DFT results

At the r²SCAN+rVV10 level, rock-salt CaO (Fm-3m) (+2.4% uniaxial strain along [110], other dimensions held) shows an energy difference ΔE with respect to the unstrained lattice of 5.051 meV atom⁻¹ and a uniaxial stress (tension positive) of 5.158 GPa. At the PET-MAD-S 1.6 (machine-learned potential) level, rhombohedral CsSbTe$_{2}$ (R3m) (shear strain of +2.4% between the [0001] and [11-20] directions) shows an energy difference ΔE with respect to the unstrained lattice of 1.174 meV atom⁻¹ and a shearing stress (τ) of 0.394 GPa. At the MACE-MPA-0 (machine-learned potential) level, tetragonal TiPbO$_{3}$ (shear strain of +1.5% between the [110] and [001] directions) shows an energy difference ΔE with respect to the unstrained lattice of 0.345 meV atom⁻¹ and a shearing stress (τ) of 0.504 GPa. At the PET-OMAD-S (machine-learned potential) level, tetragonal Nb$_{5}$BaO$_{8}$ (P4/m) (biaxially strained by -0.75% in the (001) plane) shows an energy difference ΔE with respect to the unstrained lattice of 1.639 meV atom⁻¹ and a mean in-plane normal stress in the tension-positive convention of -2.806 GPa.